Calculated properties

amorphous In-Ga oxide (In:Ga = 1:1), Ga atom (bonded to 4 O; 3.56 Å from the defect) at interstitial H (charge +1; as a hydroxyl; nearest metals In at 2.7 Å, In at 2.7 Å, In at 2.7 Å, Ga at 3.0 Å and In at 3.3 Å) by r2SCAN (remark: not checked against measurements; a learned potential made the glass; without the cell's charged background, about 0.2 eV higher per unit of positive charge; with the core hole its sign may differ) -> initial-state contribution to the Ga 1s binding energy shift from the average over Ga atoms in the defect-free film 0.06 eV, change in the atom's initial-state Ga 1s binding energy on introducing the defect 0.03 eV
gas-phase reaction BiCl2(NEt2) → BiCl2 + NEt2 by ωB97M(2)//PBE0-D3(BJ) (remark: not checked against measurements) -> BDE_298 196.1 kJ mol⁻¹
amorphous Ta2O5 film surface with an areal OH density of 4.7/nm², reaction MoO2Br2 → MoO2Br* + Br*, 1.27 nm² periodic slab model by HSE06-D3(BJ)//r²SCAN+rVV10 (remark: not checked against measurements; one patch of a glass that a learned potential made; other bonds change too; the slab has a lower form) -> adsorbed-product state energy with respect to the isolated reactants (with annealing of the surface) -2.23 eV
gas-phase reaction Y(EtCp)3 + H2O → Y(EtCp)2(OH) + EtCpH by PBE0-D3(BJ) -> modulus of the imaginary harmonic frequency of the transition structure 1026 1/cm, transition-state O-H bond length (bond being broken) 1.345 Å, transition-state Y-C bond length (bond being broken) 3.659 Å, forming C-H bond length in the transition state 1.318 Å, forming Y-O bond length in the transition state 2.202 Å
perovskite (SrTiO3)_4 containing 1 substitutional Hf at Ti positions, (001)-oriented film under 0% epitaxial strain, P1 symmetry, pseudocubic axes a ≤ b, monodomain at 0 K and fixed strain by LDA (remark: the same calculation in r2SCAN+rVV10 missed its lab check; for one orientation of the dopants; seems to include a switch that may be irreversible; the cell is polar, so this may be a frozen ferroelectric's response; its symmetry isn't settled; r2SCAN+rVV10 missed a lab check of how strain shifts anatase's soft mode; omits the quantum motion that keeps real SrTiO3 non-polar) -> electric-field-induced polarisation at 1 MV/cm along the softer of the two film-normal directions 28.71 μC/cm2, energy-storage density W at 1 MV/cm normal to the film in the softer sense 3.40 J/cm³
CH3CH2C(ads) → CH3CHC(ads) + H(ads) on Si-terminated Mo3Si(110) by harmonic transition-state theory on rev-vdW-DF2 (remark: this method missed its lab check on barriers) -> log10 k_fwd (s⁻¹) at 200 °C 8.3, log10 k_fwd (s⁻¹) at 300 °C 9.0, log10 k_fwd (s⁻¹) at 400 °C 9.5, lg(k_rev/s⁻¹) at 300 °C, site-normalised, unit coverages 10.6
w-AlN:Yb with Yb at 4.17% of cation sites, zero pressure, one Al46Yb2N48 SQS by PBEsol (remark: the same calculation in HSE06 missed its lab check; 4f levels left out) -> calculated energy band gap (counting any defect levels) 3.96 eV
Ge (germanium), interstitial gold (Au_i), q = +1, defect density 1×10²⁰ cm⁻³, RTA at 300 K, without phonon-carrier scattering by r²SCAN + T-matrix and Boltzmann transport (remark: this method missed its lab check on dopants that give free carriers; rough, as an atom is too loosely held to be harmonic) -> frequency below which phonons contribute 50% of κ_L 0.85 THz, phonon mean free path ℓ at which the normalised accumulated κ is 50% 620 nm